Simulation summary

formula  theory  remark  electronic contribution to the dielectric constant  static dielectric constant κ
amorphous Ti0.33Bi0.31Ta0.24La0.12O1.905  r2SCAN+rVV10  a learned potential made the glass  5.11  31.2
amorphous In0.64Sn0.29Ga0.07O1.65  r2SCAN+rVV10  a learned potential made the glass  4.40  15.6
amorphous Al95Si5 oxynitride with 23% N  r2SCAN+rVV10  a learned potential made the glass  3.11  9.06
amorphous Hf0.9Al0.1O1.95  r2SCAN+rVV10  a learned potential made the glass  4.22  18.5